When a neutral Re vacancy in NbReSi [P31m] (27-atom cell, from the pure elements) is calculated with rev-vdW-DF2 (remark: doubtful: it includes the strain energy of another functional's geometry), the formation energy E_f is 0.48 eV.
When the (110) face of L10 iron platinum [#123] (thickness t = 7.6 Å) is calculated with WC, the net spin moment is 1.71 μ_B/atom.